First-principles data

According to r²SCAN, chalcocyanite (cupric sulfate) (evaluated at temperature T = 300 K) has a lattice thermal conductivity (a) of 2.9 W/(m K), a lattice thermal conductivity (b) of 2.5 W/(m K) and a lattice thermal conductivity (c) of 2.1 W/(m K).
According to r²SCAN+U, triclinic Fe12O13 (space group P1) (remark: without LO-TO splitting) has a top optical phonon of 533 cm-1.
At the PBEsol with spin–orbit coupling level, trigonal HgSb2 (space group P-3m1) shows a plasma energy (a) of 5.7 eV and a plasma energy (c) of 6.1 eV.
At the r²SCAN+rVV10 level, orthorhombic dicopper sulfate (space group Fddd) shows a highest mode slope of 8.2 cm-1/GPa, a highest mode Gruneisen parameter of 0.34, a least Gruneisen parameter of modes from 50 cm-1 of -0.31 and a bulk modulus of 47 GPa.